Calculated properties

Compound  System  Theory  Remark  Stable charge state at the a-HfO₂ VBM [e]  Stable defect charge for the Fermi level at the bottom of the conduction band of amorphous HfO₂ [e]
near-interfacial V_O defect with one F atom added, a-HfO₂ on a-SiO₂  0.3 Å from interface 1 on the amorphous HfO₂ side  hybrid DFT (HSE06)  one site in one model; shallow levels aren't counted; its depth differs with its charge  1  -1
an O vacancy near the interface of amorphous HfO2 on amorphous Al2O3  0.3 Å into the amorphous Al2O3 from interface 2, at a site bonded to 1 Al + 2 Hf  DFT (r2SCAN)  one site in one model; shallow levels aren't counted; the defect moves or rebonds away from this site; a lower structure may be missing  2  0.00